Calculated properties

crystal & case & method & remark & result \\
\hline
AcBbA BcCaB configuration of double-layer Ga$_{2}$Te$_{3}$ (α-In$_{2}$Se$_{3}$ structure type, inner cations tetrahedral, outer cations octahedral) & stacking sequence read from the bottom up, capital letters denote anions & LDA & not checked against measurements; rough, as the gap is nearly or fully closed; a layer's own planes slip at some shifts, so it may keep its form only by symmetry & interlayer separation measured between the facing planes of atoms 3.256 Å; potential step (top vacuum minus bottom vacuum) 5.7 mV; interlayer shear mode frequency in the rigid-layer approximation 12.5 cm⁻¹; interlayer breathing frequency ω$_{LB}$ in the rigid-layer model 20.0 cm⁻¹; ΔV (electrostatic potential averaged over atomic sites, top layer − bottom layer) -4.8 mV \\
a parallel bilayer of MgCl2 on HfS2 in AbC AbC stacking & sites lettered from the bottom, anions in capitals, strained to a common lattice & r2SCAN+rVV10 & not checked against measurements & interlayer separation measured between the facing planes of atoms 3.099 Å; potential step (top vacuum minus bottom vacuum) 89.6 mV; interlayer shear mode frequency in the rigid-layer approximation 18.7 cm⁻¹; interlayer breathing frequency ω$_{LB}$ in the rigid-layer model 37.8 cm⁻¹; net electron gain of the top layer from the bottom layer -2.15 ×10¹² cm⁻² \\